- Ga6Sb3Se2S (C2/m): DFT-PBEsol mean distance from Se to its 6 nearest neighbours 2.738 Å, mean distance from S to its 6 nearest neighbours 2.658 Å
- Ca6Se5 (C2/m): DFT-HSE06 mean distance from Se to its 6 nearest neighbours 2.961 Å